First-principles data

Formula & Method & Remark & log10 k_fwd (s⁻¹) at 200 °C & log10 k_fwd (s⁻¹) at 300 °C & log10 k_fwd (s⁻¹) at 400 °C & log10 of the reverse rate constant in s⁻¹ at 300 °C, per site at unit coverages \\
\hline
CH3CH(a) → CH3(a) + CH(a) on the ruthenium (10-11) surface & harmonic transition-state theory on rev-vdW-DF2 & this method missed its lab check on barriers & 3.1 & 4.8 & 6.0 & -3.9 \\
MoO(C2H5)Cl2(a) → MoOCl2(a) + C2H5(a) on the molybdenum (110) surface & harmonic transition-state theory on RPBE//rev-vdW-DF2 & the saddle is mainly another motion than the bond's breaking; further bonds break past the saddle & 8.0 & 8.7 & 9.2 & 5.8 \\